Simulation summary

a-SiO2 with F coverage of 4.1 nm⁻², C atom (bonded to H and 2 C; one of 3 alike) of intact adsorbed pyridine, surface concentration Γ = 0.69 nm⁻² by HSE06 ΔSCF on r2SCAN+rVV10 geometries (remark: its lab check passed, but had no case like this; one small patch, and a learned potential made the glass; the surface is metastable, as it has a lower form) → C 1s core ionization energy (relative to the vacuum level of the surface with no adsorbate, calibrated using one experimental peak) 291.69 eV
MoSi2 (space group I4/mmm, #139), C11b phase, tensile loading in the [001] direction at a fixed hydrostatic pressure of −2 GPa, remaining stresses relaxed, stress and strain measured from the hydrostatically loaded crystal by r2SCAN (remark: not checked against measurements; approximate; only a few wavevectors were tested) → σ_true at first loss of stability (by phonon softening) 30.5 GPa, critical engineering tensile strain εc for the first lattice instability 9.8 %
ZnInGaO4 (space group R3m), Pt on Zn's site by DD-RSH-CAM (remark: a further charge may be stable; the carriers may be the host's own; a charge may not be stable) → highest stable defect charge state 4 e
zinc-blende BP, interstitial arsenic, q = -1 by r2SCAN → distance between As and its nearest B neighbour 1.94 Å, spring constant for stretching between arsenic and the closest boron atom 14.7 eV/Å², As–B distance to the 2nd nearest B atom 1.99 Å, As–B stretching force constant for the 2nd nearest B atom 12.1 eV/Å², distance between As and its nearest P neighbour 2.07 Å, spring constant for stretching between arsenic and the closest phosphorus atom 22.6 eV/Å²
adsorbed SiI4 on bare Mo(110), coverage 0.89 per nm², reacted: split into Si (on Mo) and 4 × I (on Mo), 4 I-Si bonds opened by r2SCAN+rVV10 → nonlocal dispersion component of E_ads -1.17 eV
Ce-alloyed polar Pca2₁ HfO2 with Ce on 12.5% of cation sites, (111) film, +2% biaxial strain, one Hf28Ce4O64 SQS by r2SCAN+rVV10 → mean Bader net atomic charge on cerium 2.41 e, mean Bader net atomic charge on hafnium 2.73 e, mean Bader net atomic charge on oxygen -1.35 e
shorted metal-ferroelectric-metal structure of Pca2_1 Hf0.5Zr0.5O2(111) with Ru(0001) as top and bottom electrodes, 6 cation planes thick, ordered alloy, hcp Ru strained to fit the film, abrupt single-domain model, polarization counted from cubic fluorite, with Si in place of all the outermost cations at its top interface, polarized toward the top interface by TASK on r2SCAN+rVV10 geometries (remark: not checked against measurements; the film became distorted at an interface) → out-of-plane electric field Ez inside the film (negative if antiparallel to P) 3.5 MV/cm
gaseous TiFCl3, name: trichlorofluorotitanium by ωB97X-D3(BJ) → zero point energy (ZPE) 0.187 eV, harmonic wavenumber of the lowest-frequency vibration 122 cm⁻¹, maximum harmonic vibrational wavenumber 792 cm⁻¹
(001)-oriented SrTiO3/SrSnO3 perovskite superlattice, alternating 1 and 1 cation layers, zero stress, space group P1, pseudocubic axes with a ≤ b by PBEsol (remark: not checked against measurements; its symmetry isn't settled) → unit cell parameter a 3.951 Å, lattice parameter b 3.963 Å, lattice constant c 3.989 Å, cell volume per formula unit 62.47 Å^3, mean bridging-anion bond angle between neighbouring octahedra 164.2 deg, max. cell-angle deviation from 90° 0.3 deg
In-Ga-Zn oxide (amorphous, 1:1:2 metal atomic ratio), In atom (bonded to 4 O; 3.42 Å from the defect) at interstitial H (charge +1; as a hydroxyl; nearest metals Ga at 2.4 Å, Zn at 2.5 Å, Zn at 2.6 Å, Zn at 2.8 Å and Ga at 2.9 Å) by r2SCAN (remark: such values missed their lab check, which had only other elements; a learned potential made the glass) → ¹¹⁵In quadrupolar coupling constant C_Q 134 MHz, electric-field-gradient (EFG) asymmetry η 0.63
a Ga dangling bond (backed by two As and one O) near the interface of Al2O3 on cation-terminated In0.5Ga0.5As(001), 0.5 Å into the In0.5Ga0.5As from interface 2, the lower cation-terminated (001) face of In0.5Ga0.5As against Al2O3, total charge +1, reaction: Ga-H → bare Ga + H in a nearby bond by HSE06 (remark: one path at one site in one model; the bonds that change differ from those named; an end point may not be fully relaxed; the products have a lower arrangement; not checked against measurements) → backward barrier 0.22 eV
H_i at the SiO2/GaN interface for both polarities of GaN, interface 2: SiO2 on N-face GaN(000-1), distance into amorphous SiO2: 0.1 Å, coordination at charge +1: 1 N, at charge -1: 1 Si by HISS (remark: one site in one model; the same calculation in HSE06 missed its lab check) → ε(+1/-1) − E_VBM, GaN 3.76 eV
the C11b WSi2(110) / 7.1 O atoms per nm² / C11b WSi2(110) junction, listed from the bottom up, close-packed rows parallel by r2SCAN (remark: an idealized interface; a lower structure may exist) → Bader charge per area on the O (positive = electron loss) -11.5 e/nm²
amorphous In-Ga-Zn oxide (In:Ga:Zn = 4:1:1), O atom (bonded to 3 In and 1 Ga at 1.91 to 2.47 Å), defect-free, quenched sample 2 by HSE06 on r2SCAN geometries (remark: such values missed their lab check; a learned potential made the glass; the sign means little, as η is near 1) → nuclear quadrupole coupling constant C_Q of ¹⁷O 2.75 MHz
H interstitial near the interfaces of HfO2 on SiO2 on Si(001), d = 0.2 Å into a-SiO2 from interface #1, Si(001) (upper face)/SiO2, CN = 2 (to Si) for q = +1, CN = 1 (to Si) for q = -1 by r2SCAN (remark: one site in one model; a metastable level in HSE06; the same calculation in HSE06 missed its lab check) → ε(0/-1) − E_VBM, Si 0.43 eV
β-Si3N4(0001) slab terminated by 6.0 NH2 and 6.0 NH per square nanometer of surface, Si atom (in C3H7Cl2Si; bonded to C and 2 Cl, and to N of the surface) of the adsorbed product of the step N-H* + Si(nPr)Cl3 → N-Si(nPr)Cl2* + HCl, surface concentration Γ = 0.67 nm⁻² by r2SCAN+rVV10 (remark: the product may have lower forms) → silicon–carbon bond length 1.85 Å, length of the shortest silicon–chlorine bond 2.07 Å, length of the longest silicon–chlorine bond 2.08 Å, Si–N bond length to the surface 1.68 Å, vertical distance above the highest heavy atom of the adsorbate-free surface 1.7 Å
surface reaction Al(CH3)3Cl_ads → Al(CH3)2Cl_ads + CH3_ads on RuAl(100), Al termination by optB88-vdW//rev-vdW-DF2 (remark: the same calculation in rev-vdW-DF2 missed its lab check; an adsorbate has partly split; only an estimate, as no saddle converged) → transition-state energy relative to the adsorbed reactant 0.36 eV
zinc-blende BAs, substitutional aluminum on the boron site, N_defect = 1E+20 cm-3, zero defect charge by PBEsol (partly with r2SCAN force constants) + T-matrix and Boltzmann transport (remark: the same calculation in r2SCAN missed its lab check) → average phonon-defect scattering rate at 1.5 THz 0.21 ns⁻¹, average phonon-defect scattering rate at 2 THz 0.76 ns⁻¹, average phonon-defect scattering rate at 3 THz 8.7 ns⁻¹, average phonon-defect scattering rate at 4 THz 120 ns⁻¹, average phonon-defect scattering rate at 6 THz 51 ns⁻¹, average phonon-defect scattering rate at 8 THz 26 ns⁻¹
gas-phase DEA reaction RuF(CO)3 + e⁻ → Ru(CO)3⁻ + F by r2SCAN-D4//ωB97X-D3(BJ) (remark: not checked against measurements) → thermochemical reaction threshold ΔE(0 K) 2.26 eV
copper at the (11-23)[1-100] symmetric tilt grain boundary in hcp ruthenium, Γ = 1/0.83 atoms/nm² by PBEsol (remark: only its sign in r2SCAN was checked against measurements) → Rice-Wang change in work of separation per solute atom, solute at its most stable site on either fracture surface (negative if embrittling) -0.92 eV
reaction Al(N(CH3)2)3* + TiCpCl3* → Al(N(CH3)2)3Cl* + TiCpCl2* on Al-terminated Al3Ti(110) by r2SCAN+rVV10//rev-vdW-DF2 (remark: this method puts whole depositions too far uphill; may include the slab's own magnetism) → ΔEr (each adsorbed species calculated separately) -0.70 eV
GaF3(01-12) slab at its fivefold-coordinated site, ligand transfer F* + SiCl4 → Cl* + SiFCl3, which hands Cl to a top Ga atom (originally bonded to 5 F), A = 2.01 nm² per surface cell by ωB97M-V//r2SCAN+rVV10 (remark: r2SCAN+rVV10 missed its lab check on barriers) → activation energy from the adsorbed state 0.34 eV, ETS − E_separated reactants -0.35 eV, reverse barrier from the adsorbed products 0.77 eV, largest cumulative energy rise from any state to a later one on the reaction and desorption pathway 0.52 eV
gas-phase reaction SiH3(NHEt) → SiH3 + NHEt by a collision-limit estimate on ωB97M(2)//PBE0-D3(BJ) (remark: not checked against measurements) → log10 of an upper bound on the high-pressure rate constant in s⁻¹ at 200 °C -26.4, log10 of an upper bound on the high-pressure rate constant in s⁻¹ at 300 °C -18.5, log10 of an upper bound on the high-pressure rate constant in s⁻¹ at 400 °C -13.0
the gas-phase protolysis BBr3 + HI → BBr2I + HBr by PBE0-D3(BJ)//ωB97X-D3(BJ) (remark: the same calculation in ωB97M-V missed its lab check on activation energies) → 298 K activation enthalpy for the singlet channel measured from the separated-reactant asymptote 69.3 kJ/mol
gas-phase reaction Al(CH3CH(CH2)CH3)2(iPr-amd) → AlH(CH3CH(CH2)CH3)(iPr-amd) + CH3C(CH2)CH3, iPr-amd: N,N'-diisopropylacetamidinate by PBE0-D3(BJ) (remark: the same calculation in ωB97M-V missed its lab check on main-group barriers) → activation enthalpy of an individual reaction step at 298 K 180.6 kJ/mol, single-step activation entropy at 298 K and 1 bar -14 J/(mol K)
amorphous In-Ga-Zn oxide (In:Ga:Zn = 4:2:3), O atom (bonded to 2 In and 2 Zn; to 3 In and 1 Zn without the defect; 2.19 Å from the defect) at an O vacancy (charge +2; the missing O was bonded to 1 In, 1 Ga and 1 Zn; nearest metals Zn at 2.2 Å, In at 2.2 Å, Ga at 2.3 Å, Zn at 3.3 Å and In at 3.4 Å) by LAK on r2SCAN geometries (remark: such values missed their lab check; a learned potential made the glass) → nuclear quadrupole coupling constant C_Q of ¹⁷O -3.16 MHz
Sr + I system (two neutral atoms in free space), most stable electronic state found, E = 0 for the dissociated atoms by scalar-relativistic LDA (remark: not checked against measurements) → interatomic potential at 2.4 Å -2.056 eV, interatomic potential at 2.6 Å -3.157 eV
TaN (space group P-6m2, #187), vacancy-assisted aluminum migration, substitutional on the N site, paired with V_N by r2SCAN (remark: not checked against measurements; an upper bound; activation energies built on it missed their lab check) → barrier to migration parallel to the (001) plane 4.19 eV, upper limit on the migration energy for diffusion in all three dimensions 5.77 eV, E_saddle,max (solute hops) − E_min (solute–vacancy pair) 1.18 eV
amorphous Ga-Zn mixed oxide with a molar Ga-to-Zn ratio of 5:1, Zn atom (bonded to 4 O; 3.64 Å from the defect) at an O vacancy holding one H (charge -1; as H on metal; the missing O was bonded to 3 Ga; nearest metals Ga at 1.3 Å, Ga at 2.0 Å, Ga at 2.4 Å, Ga at 3.0 Å and Ga at 3.5 Å) by r2SCAN (remark: not checked against measurements; a learned potential made the glass; metals trap two of the electrons, and in HSE06 such forms are almost never as stable as charge +1; without the cell's charged background, about 0.2 eV higher per unit of positive charge; with the core hole its sign may differ) → initial-state chemical shift of the Zn 1s binding energy from its mean in the defect-free film -0.09 eV, initial-state zinc 1s core-electron binding energy minus that of the same atom without the defect -0.37 eV
TaSi2 (space group P6222, #180), randomly distributed Ta_Si substitutional defects, mean over directions with stationary atoms, defect-to-lattice-site ratio 3.2:100, or 5% of the silicon positions by LDA + Kubo-Greenwood on PBEsol geometries (remark: not checked against measurements) → ρ0 116 micro-ohm cm, concentration-normalised residual resistivity of the defects 37 μΩ cm per % of sites
amorphous In-Ga oxide (In:Ga = 3:1), In atom (bonded to 6 O; 3.08 Å from the defect) at interstitial H (charge -1; as a hydroxyl; nearest metals In at 2.6 Å, Ga at 2.6 Å, In at 2.8 Å, In at 2.8 Å and In at 3.1 Å) by HSE06 on r2SCAN geometries (remark: such values missed their lab check, which had only other elements; a learned potential made the glass; it may ionize in a larger cell; metals trap two of the electrons, and in HSE06 such forms are almost never as stable as charge +1; includes a lasting rearrangement of the glass) → ¹¹⁵In quadrupolar coupling constant C_Q 121 MHz
OH⁻-induced Si–Si cleavage of SiH2(OH)-SiF3 in water (cluster model for Si), 3 additional explicit H₂O, etchant at 1 mol L⁻¹, associative reaction path by ωB97M-V/SMD//B3LYP-D4 (remark: this method missed its lab check) → gas-phase electronic contribution to the activation free energy at 25 °C 71.7 kJ/mol, implicit solvation contribution to the free energy barrier at 25 °C -10.8 kJ/mol, zero-point energy contribution to the Gibbs free energy of activation at 25 °C -10.5 kJ/mol, thermal correction to ΔH‡ at 25 °C (ZPE not included) -2.1 kJ/mol, entropic contribution (−TΔS‡) to the Gibbs free energy of activation at 25 °C 3.9 kJ/mol